DFT results

## Si2N2O, recoiling O atom, sinoite structure, axes c < b < a, bonded to 2 Si, 200-atom cell at 0 K, kicked along [0.31 -1 -0.4], 80° from pointing at a bonded neighbour, on a line that passes 0.8 Å from the N atom 4.1 Å ahead, one trajectory after a recoil of 13.1 eV
r²SCAN molecular dynamics results
closest approach between any oxygen atom and any silicon atom in the cell: 1.58 angstrom
minimum Si–Si pair separation r_min attained in the simulation box: 2.43 angstrom

## the gas-phase reaction PCl5 → PCl4 + Cl
PBE0-D3(BJ) results
DH_298 (bond dissociation enthalpy): 226.0 kJ mol⁻¹
ΔS_rxn at 298 K and 1 bar: 163 J/(mol K)

## coherent interface of Ir(111) with Ru(0001), commensurate 1:1 supercell, rotated 0°, with Ru strained 0.5%/0.5%
GGA-PBEsol results
remark: the same calculation in r2SCAN missed its lab check; an idealized interface
interfacial adhesion energy: 5.82 J/m^2

## K adatom on a free-standing 1H-MoTe₂ monolayer with a V_Te2 column vacancy (top and bottom Te of the same column missing), transition-state structure for through-plane migration across the sheet
r²SCAN+rVV10 results
remark: the highest hop lies on one face, not in the crossing
energy penalty for distorting the sheet: 2.88 eV

## a 6-atom W cluster on Ag(111), lowest form found, unreacted with the surface
r²SCAN+rVV10 results
remark: this method missed its lab check; rests on an intact structure that is metastable against reacting with the surface
binding energy per atom relative to isolated adatoms (positive = bound): 3.04 eV
energy cost of splitting off one atom as an isolated adatom: 3.62 eV
formation energy per metal atom (reference: bulk metal): 2.97 eV
average binding energy per atom of the supported cluster, free-atom reference (positive = bound): 5.39 eV
fragmentation energy, N → 4 + 2 atoms, both fragments adsorbed: 4.52 eV
fragmentation energy, N → 3 + 3 atoms, both fragments adsorbed: 3.85 eV

## Cu (copper) [Fm3̄m], S substituting for Cu at the unstable stacking fault for 1/2[11̄0] slip on (110)
PBEsol on r²SCAN geometries results
remark: not checked against measurements
ΔE_seg (site adjacent to the fault plane, nearest position, negative = segregation favored): -0.780 eV

## amorphous Ta₂O₅ with 4.7 OH per square nanometre, following O-H* + MoF₆ → O-MoF₅* + HF, reaction MoF5* + H2 → MoHF4* + HF, surface cell area 1.27 nm², p = 10 Pa
transition-state theory on ωB97M-V//r²SCAN+rVV10 results
remark: not checked against measurements; a lower path may exist; one patch of a glass that a learned potential made; the precursor's own reaction is doubtful; the slab has a lower form
log10 of net reaction events per site per second at 150 °C, disregarding competing reactions: -15.2
log10 of net reaction events per site per second at 250 °C, disregarding competing reactions: -11.9
log10 of net reaction events per site per second at 350 °C, disregarding competing reactions: -9.7
log10 of net reaction events per site per second at 450 °C, disregarding competing reactions: -8.1

## S-Al₂CuMg
PBEsol + Boltzmann transport results
remark: the same calculation in r2SCAN missed its lab check
ρ_a(295 K), phonon-limited: 5.19 uOhm cm
phonon-limited electrical resistivity along b at 295 K: 8.15 uOhm cm
electron-phonon resistivity at 295 K along [001]: 4.67 uOhm cm
phonon-limited electrical resistivity at 295 K, averaged over directions: 5.66 uOhm cm

## H loss from adsorbed HCO to give CO* and H* on β-Mo₂N(001) with Mo/N termination
r²SCAN+rVV10//rev-vdW-DF2 results
remark: the same calculation in rev-vdW-DF2 missed its lab check
activation energy from the adsorbed reactant: 0.33 eV

## reaction Ru(acac)* + H* → Ru* + Hacac* on Ru(0001), Hacac: acetylacetone (enol), acac: acetylacetonate
RPBE//rev-vdW-DF2 results
remark: this method puts whole depositions too far uphill
Δ_rE for separately adsorbed species: 1.18 eV

## cubic diamond (carbon), hydrogen on a lattice site (HC), 1×10²⁰ cm⁻³ defects in the +1 charge state, H displaced from the lattice site on relaxation, without phonon–carrier scattering
PBEsol (partly with r²SCAN force constants) + T-matrix and Boltzmann transport results
remark: the same calculation in r2SCAN missed its lab check on dopants that give free carriers; from a small supercell, whose images affect the defect strongly
average inverse relaxation time for phonon-defect scattering at 4 THz (force-constant change ΔK only): 0.62 ns⁻¹
average inverse relaxation time for phonon-defect scattering at 6 THz (force-constant change ΔK only): 4.3 ns⁻¹
average inverse relaxation time for phonon-defect scattering at 8 THz (force-constant change ΔK only): 56 ns⁻¹
average inverse relaxation time for phonon-defect scattering at 12 THz (force-constant change ΔK only): 100 ns⁻¹
average inverse relaxation time for phonon-defect scattering at 16 THz (force-constant change ΔK only): 170 ns⁻¹
average inverse relaxation time for phonon-defect scattering at 24 THz (force-constant change ΔK only): 110 ns⁻¹

## α-cristobalite SiO₂(101) slab with single (Q3) silanols at a coverage of 4.9 nm⁻², C atom (in C9H17HfN2O3; bonded to H and 2 C; C-C 1.34 to 1.49 Å) of the adsorbed product of the step O-Hf(C5H5)(NMe2)2* + O3 → O-Hf(NMe2)2(C5H5O3)* (earlier: HfCp(NMe2)3 binds at O-H and loses NMe2 as HNMe2), θ = 0.61 nm⁻²
r²SCAN+rVV10 results
remark: the product may have lower forms
bond length d(C-H): 1.08 angstrom
vertical position with respect to the top non-H surface atom prior to adsorption: 2.3 angstrom

## hydroxylated (1̄11) face of monoclinic-phase HfO₂ bearing 2.3 terminal and 2.3 bridging OH groups per square nanometer, surface Hf atom (bonded to 6 O, and to I of the adsorbate; 1.6 Å below the adsorbate-free surface's top heavy atom) beside intact adsorbed EtI, θ = 0.76 nm⁻²
HSE06 ΔSCF on r²SCAN+rVV10 geometries results
remark: its lab check passed, but had no case like this; its calibration, in a metal, may not carry over; less sure for a transition metal in a compound
Hf 4f7/2 binding energy (referenced to the vacuum level of the adsorbate-free surface, calibrated to one measured line): 21.56 eV

## atomic F adlayer on Rh(111), lateral cell area: 1.01 nm²
RPBE//rev-vdW-DF2 results
remark: the surface itself rearranges
average formation energy per adsorbate at a coverage of 17.9 nm⁻², relative to gas-phase F₂: -1.34 eV

## process PtS₂(g) + e⁻ → PtS(g) + S⁺(g) + 2e⁻
r²SCAN-D4//ωB97X-D3(BJ) results
remark: not checked against measurements
thermodynamic energy threshold E_thr at 0 K: 14.19 eV

## h-BN [P63/mmc], Zr on B's site
HSE06 results
remark: this method missed its lab check on levels
300 K emission peak width (FWHM) for capture of a VBM hole by the 0 charge state: 0.59 eV

## InN (indium nitride), interstitial hydrogen atom (Hᵢ), +1 charge state, excluding phonon scattering by free carriers, isotropic average
PBEsol (partly with r²SCAN force constants) + T-matrix and Boltzmann transport results
remark: the same calculation in r2SCAN missed its lab check on dopants that give free carriers; the defect's scattering is probably a little low; from a small supercell, whose images affect the defect strongly; the host's gap nearly or wholly closes in this functional; rough, as an atom is too loosely held to be harmonic
number density of defects degrading the 300 K lattice thermal conductivity by 10%: 8.9e+18 per cm³
number density of defects degrading the 300 K lattice thermal conductivity by 50%: 1.2e+20 per cm³

## displacement of 2 H₂O from [Co(H₂O)₆]²⁺(aq) by C₂O₄²⁻(aq) to form [Co(C₂O₄)(H₂O)₄](aq), ligand, in any protonation state: oxalate
r²SCAN-D4/SMD//B3LYP-D4 with no outer waters results
remark: the same calculation in ωB97M-V/SMD missed its lab check; the method's mean absolute error on like measurements is 8.8 log units
log10 of the stability constant at 25 °C: 14.9

## amorphous In-Ga-Zn-O (In:Ga:Zn = 1:2:1), H atom (of a hydroxyl; nearest O at 0.969 and 2.30 Å; its O has Ga at 2.05 Å (which has 5 O), In at 2.15 Å (3 O)) at interstitial H (charge -1; as a hydroxyl; nearest metals Ga at 2.4 Å, In at 2.5 Å, Ga at 3.0 Å, In at 3.3 Å and Ga at 3.3 Å)
HSE06 on r²SCAN geometries results
remark: such values missed their lab check, which had only other elements; a learned potential made the glass; metals trap two of the electrons, and in HSE06 such forms are almost never as stable as charge +1; includes a lasting rearrangement of the glass
quadrupolar coupling C_Q(²H): 0.294 MHz
electric-field-gradient (EFG) asymmetry η: 0.05

## gas-phase dissociative electron attachment e⁻ + Mo(NtBu)2Me → Mo(NtBu)Me⁻ + NtBu
PBE0-D3(BJ)//ωB97X-D3(BJ) results
remark: not checked against measurements
thermodynamic energy threshold E_thr at 0 K: 3.96 eV

## amorphous In-Ga-Zn oxide (In:Ga:Zn = 1:1:2), In atom (bonded to 6 O at 2.11 to 2.36 Å), defect-free, quenched sample 1
LAK on r²SCAN geometries results
remark: such values missed their lab check, which had only other elements; a learned potential made the glass
C_Q(¹¹⁵In): -182 MHz

## monoclinic HfO₂(001) sandwiched between Ti₃AlC(001) electrodes, Al atom (bonded to 8 Ti at 2.66 to 2.78 Å and 1 La at 3.31 Å; bonded to the added La; 0.4 Å into the electrode from the electrode's outer plane) at La on Hf's site (2.8 Å into the monoclinic HfO2(001) from the electrode's outer plane) in a stack
r²SCAN ΔSCF results
remark: atoms' shifts narrowly missed their lab check; one small model of the interface; the stack's own moments are left out
Al 2p XPS peak position in binding energy (E_F = 0, calibrated to one measured peak): 71.41 eV

## the reaction Co(Cp)* + O* → Co(cyclo[CCHCHCHCH])* + OH* on Co(0001)
harmonic transition-state theory on r²SCAN+rVV10//rev-vdW-DF2 results
remark: the same calculation in rev-vdW-DF2 missed its lab check on barriers
log10 of the forward reaction rate per site in s⁻¹ at unit coverages and 200 °C: 3.3
log10 of the forward reaction rate per site in s⁻¹ at unit coverages and 300 °C: 4.9
log10 of the forward reaction rate per site in s⁻¹ at unit coverages and 400 °C: 6.1
base-10 logarithm of the per-site reverse rate constant in s⁻¹ at 300 °C and unit coverages: 7.2

## aqueous conversion of [In(C3H5NO2S)(H2O)4]⁺ (distorted octahedral, singlet, ligand bound by 1 amine N and 1 thiol S) to [In(C3H5NO2S)(H2O)3]⁺ (octahedral, singlet, ligand bound by 1 amine N, 1 carboxyl O and 1 thiol S), balanced by liquid water; ligand, in any protonation state: L-cysteinate
r²SCAN-D4/SMD//B3LYP-D4 with no outer waters results
remark: not checked against measurements
Gibbs energy change under standard-state conditions at 25 °C: -8.6 kJ mol⁻¹

## clean In₀.₅Ga₀.₅As(110) surface
r²SCAN on r²SCAN+rVV10 geometries results
remark: the alloy is an ordered stand-in
local electronic dielectric constant ε_el (middle of a thin slab, out of plane): 12.1

## gaseous CH3CHCH2
PBE0-D3(BJ) results
minimum C–H bond length: 1.080 angstrom
max. C-H bond length: 1.09 angstrom
minimum C-C distance: 1.320 angstrom
d_max(C-C): 1.49 angstrom

## MgCl₂ bulk phase [R-3m], etch reaction MgCl2(s) + 2 CO(g) → MgCl2(CO)2(g)
ωB97M-V//r²SCAN+rVV10 results
remark: only r2SCAN+rVV10 has a lab check's verdict
total reaction energy per atom removed: 1.93 eV

## reduced-density amorphous InGaZnO₄ (ρ = 5.53 g cm⁻³), O atom (bonded to 1 In, 2 Ga and 1 Zn at 1.91 to 2.23 Å), pristine, quenched model 6
r²SCAN results
remark: such values missed their lab check; a learned potential made the glass
¹⁷O C_Q: 2.68 MHz
electric-field-gradient (EFG) asymmetry η: 0.05

## P42/nmc ZrO₂ containing 3.12% uncompensated V_O per O site, coherent with the polar phase's (111) plane at +2% biaxial strain, in its own energetically preferred orientation, Zr₃₂O₆₂ simulation cell
LDA results
remark: not checked against measurements
direction-averaged optical permittivity: 6.16

## Lu5 Ni1 Pb3 [P6₃/mcm], at the r2SCAN equilibrium geometry
r²SCAN + Boltzmann transport with a constant mean free path results
remark: this method missed its lab check
1/(e·abs(mean R_H)) at 295 K: 1.46 ×10²² cm⁻³
Hall mobility at 295 K divided by the mean free path in nm: 1.81 cm²/Vs

## SiC [P63mc], recoiling C atom, 4H polytype, on one of the polytype's inequivalent sites, bonded to 4 Si, 192-atom cell at 0 K, kicked along [-0.03 -0.97 1 0.8], 57° from pointing at a bonded neighbour, on a line that passes 1.6 Å from the Si atom 4.1 Å ahead, one trajectory after a recoil of 22.6 eV
r²SCAN molecular dynamics results
kinetic energy of the primary knock-on atom at 24.24 fs: 3.47 eV
kinetic energy of the primary knock-on atom at 37.08 fs: 1.27 eV
kinetic energy of the primary knock-on atom at 54.68 fs: 0.07 eV
kinetic energy of the primary knock-on atom at 82.63 fs: 0.13 eV
kinetic energy of the primary knock-on atom at 121.73 fs: 0.43 eV
kinetic energy of the primary knock-on atom at 182.28 fs: 0.71 eV

## beta-Si3N4 [P63/m], B on Si's site next to Si on N's site, charge +2, C1 symmetry, local vibrational mode: the 2nd highest of 2, in a phonon gap
HSE06 at r²SCAN's lattice results
remark: its lab check passed, but had no case like this; may lie within the host's longitudinal optical band
ν_harm: 778 cm⁻¹